According to PBEsol (partly with r2SCAN force constants) + T-matrix and Boltzmann transport, W on C's site in C [Fd-3m] (charge +2, W relaxed off the site, no free-carrier scattering) (remark: the same calculation in r2SCAN missed its lab check on dopants that give free carriers; rough, as it's largely extrapolated to long waves; from a small supercell, whose images affect the defect strongly) has a phonon heat conductivity for 1 × 10²¹ defects per cubic centimeter at 300 K of 72.6 W/(m·K).